Simulation summary

| compound | symmetry | system | method | calculated gap between filled and empty levels [eV] |
|---|---|---|---|---|
| FeSbO₄ | Cmmm, no. 65 | neutral V_Sb, 24-atom simulation cell | rVV10 | 0.000 |
| Ga₈As₇Sb | Cm, no. 8 | Zn_Ga (site 4 of 8), sublattice concentration 1/24 | optB88-vdW | 0.000 |
| CrO3 | Ama2 | Ta substituting for Cr, 12.5% Ta | LDA+U | 0.621 |
| CdSiN2 | R3m | neutral Cd vacancy, 28-atom cell | GGA-PBE | 0.000 |